First-principles data

La2WO6 (Pmn21), (010) surface, ending in O over 2 O | r2SCAN meta-GGA | outer atoms move out from slab middle (O): 0.04 Å
Ba5Se4S (No. 71), N_{S} | r2SCAN+rVV10 with HSE06 band edges | transition level above valence band (0/-1): 1.76 eV | transition level below conduction band (0/-1): 1.07 eV
HgBeS2 (No. 33), Eu_{Hg} | r2SCAN with HSE06 band edges | unpaired electrons (charge +1): 6 | unpaired electrons (charge 0): 7
ekanite (Ca2ThSi8O20), Er_{Ca}, at the chemical potential limit most favorable to the defect | r2SCAN with HSE06 band edges | formation energy with Fermi level in mid gap: -0.55 eV